We ran DFT (PBEsol) on Al<sub>3</sub>PdTa<sub>2</sub> (space group #194) and found that its volume is 15 Å³/atom.

When AsF<sub>5</sub>K<sub>2</sub>O (space group #107) is calculated with revTPSS (remark: doubtful: it includes the strain energy of another functional's geometry), the formation energy is -2.3 eV/atom.

We ran DFT (r2SCAN) on an antimony-for-germanium substitution (site 6 of 8) in Ge<sub>2</sub>Sn (space group #8) (1 of 24 replaced) and found that its lattice constant a is 15.77 Å, its lattice constant b is 4.263 Å, its lattice constant c is 10.08 Å, its mean distance from the doped site to its 4 nearest neighbours is 2.699 Å and its change in volume per atom is 1.676 %.

When Sr2RuNbO6 (space group Fm-3m) is calculated with DFT (r2SCAN), the density of states within about 0.4 eV of the Fermi level is 0.274 states/eV per atom, the spin polarisation near the Fermi level is -81.07 % and the largest spin moment on one atom is 0.804 μB.

We ran BEEF-vdW on a slab cut parallel to the (001) plane of Hf<sub>2</sub>IrPd (ca. 9 Å thick, in the ordered crystal's own setting, outermost Ir sites occupied by Rh) and found that its density of states within about 0.2 eV of the Fermi level is 0.748 states/eV per atom.

When a (100)-oriented surface of CuNb<sub>2</sub>Si<sub>2</sub> (space group #71) (d<sub>slab</sub> = 7.3 Å) is calculated with r2SCAN+SOC, the density of states within about 0.2 eV of the Fermi level is 0.671 states/eV per atom.

We ran DFT (PBEsol) on a (11-20)-oriented surface of AlN<sub>2</sub>W (space group #156) (d<sub>slab</sub> = 7.5 Å) and found that its density of states within about 0.2 eV of the Fermi level is 0.234 states/eV per atom.

We ran TASK on GaNRuSr<sub>2</sub> (space group #123) and found that its density of states within about 0.4 eV of the Fermi level is 0.424 states/eV per atom.

When a neutral sulfur vacancy defect in CdPb<sub>2</sub>SSe<sub>2</sub> (space group #107) (supercell of 30 atoms) is calculated with DFT (r2SCAN), the mean outward shift of the defect site's first shell of neighbours is -0.145 Å and the largest shift of a host atom is 1.034 Å.

We ran rev-vdW-DF2 on LaPdSi2 (space group Cmcm) and found that its computed band gap is 0.0 eV.

We ran DFT (r2SCAN) on a titanium-for-vanadium substitution in N<sub>5</sub>V<sub>2</sub>W<sub>3</sub> (space group #187) (1 of 8 replaced) (remark: doubtful: the cells may differ in a second way, such as a distortion that only some of them made, so their differences needn't come from the stated change) and found that its substitution energy is -1.2 eV.

When HfPd<sub>4</sub>Pt<sub>2</sub>Sc (space group #115) is calculated with DFT (r2SCAN), the density is 13.65 g/cm³, the mean distance to the nearest neighbour is 2.805 Å, the mean distance from Pt to its 12 nearest neighbours is 2.817 Å and the mean distance from Pd to its 12 nearest neighbours is 2.817 Å.